{"compound": "wurtzite AlN", "system": "Hf-vacancy pair (HfAl–VN), charge 0, spin 1, about Cs symmetry, nucleus: Al with 4 N at 1.89 to 1.93 Å, 4.82 Å from the atom with the most spin", "method": "DD-PBE0 on HSE06 geometries", "remark": "the isotropic part lacks core polarization", "²⁷Al isotropic hyperfine coupling constant [MHz]": 6.21, "b(²⁷Al) = (A∥ − A_iso)/2 [MHz]": 0.61}
{"compound": "theta-Al2O3", "space_group": "C2/m, No. 12", "system": "Hf-H pair (Hf_Al–H_i), charge -1, spin 1/2, on the Al site with 6 O at a mean 1.93 Å, about Cs symmetry, nucleus: Al with 4 O at 1.77 to 1.86 Å, 2.88 Å from the atom with the most spin", "method": "DD-PBE0 on HSE06 geometries", "remark": "the isotropic part lacks core polarization", "²⁷Al isotropic hyperfine coupling constant [MHz]": 188, "b(²⁷Al) = (A∥ − A_iso)/2 [MHz]": 16.4}